We ran r2SCAN on TaVP2O10 (P4mm) and found that its formation enthalpy is -2.6 eV/atom.
When Pd3Au2In2Sn (R3m) is calculated with PBEsol, the lowest zone-center optical phonon frequency (negative if imaginary) is 39.56 cm⁻¹.
When a neutral palladium-on-gold antisite (next to 4 Al, 8 Au and 1 Pd) in PdAu3Al (C2/m) (30-site supercell) is calculated with PBEsol, the N(E) within ~0.4 eV of EF is 0.312 states/eV per atom.
When a (110)-oriented IrCo4Al5 surface (P4/mmm) (t_film = 8.1 Å) is calculated with BEEF-vdW (remark: doubtful: it includes the strain energy of another functional's geometry), the γ_surf is 2.2 J/m².
We ran HSE06 on a (100)-oriented CoGe surface (Pnma) (t_film = 10.7 Å) (remark: doubtful: the cells may be in different spin or electronic states, so their differences needn't come from the stated change) and found that its magnetic moment per atom is 0.7 μB/atom.
When ordered Cs1.5K0.5AuP (Pm) is calculated with HSE06, the orientationally averaged effective hole mass (harmonic average) is 1.195 m0.
When La2ZrRh4Sb3 (P-4m2) is calculated with r2SCAN, the a is 4.399 Å and the c lattice constant is 11.19 Å.
We ran MACE-MPA-0 (machine-learned potential) on a copper-on-iridium substitution in IrIn6 (P4/mmm) (1/4 substitution) and found that its energy of substitution is 0.6 eV.
We ran r2SCAN on Au8CdInSb6 (Immm) and found that its crystal density is 11.47 g cm⁻³, its mean nearest-neighbour (NN) spacing is 2.835 Å, its average distance between In and its 6 nearest neighbours is 2.846 Å and its average distance between Cd and its 6 nearest neighbours is 2.843 Å.
When a neutral platinum monovacancy (6-fold site) in SrPt5 (P6/mmm) (36-site supercell) is calculated with r2SCAN, the N(E) within ~0.4 eV of EF is 0.668 states/eV per atom.
When a (100)-oriented FePdNi3 surface (P-1) (t_film = 8.2 Å) is calculated with r2SCAN, the N(E) within ~0.2 eV of EF is 0.682 states/eV per atom, the spin polarization P close to the Fermi level is -59.14 % and the maximum local spin moment is 3.319 μB.
When FeSeO3F (P21/c) is calculated with PBEsol (remark: not the ground state), the maximum local spin moment is 3.886 μB.
We ran HSE06 on SrLa2Cu6 (P6/mmm) and found that its N(E) within ~0.2 eV of EF is 0.532 states/eV per atom.
We ran r2SCAN on a (100)-oriented HfO2 surface (C2/m) (t_film = 10.3 Å) and found that its γ_surf is 1.2 J/m².
When VFe2SnPb2 (Amm2) is calculated with PET-OMat-S (machine-learned potential), the formation enthalpy is 0.2 eV/atom.
When a neutral nitrogen-on-silver antisite in Mn3AgN (P-4m2) (30-site supercell) is calculated with HSE06, the N(E) within ~0.4 eV of EF is 0.272 states/eV per atom, the spin polarization P close to the Fermi level is -4.48 %, the total spin moment per cell is 0.305 μB and the maximum local spin moment is 3.863 μB.